{"formula": "KCr3S5", "sg": "#12", "xc": "optB88-vdW", "remark": "not the ground state", "highest spin magnetic moment among all atomic sites [μB]": 2.952}
{"formula": "Cr2GaN(11-20) slab", "sg": "#160", "case": "8.5 Å thick film", "xc": "HSE", "remark": "doubtful: differences from other cells or methods may come from unequal k-meshes, smearings or other settings", "highest spin magnetic moment among all atomic sites [μB]": 2.574}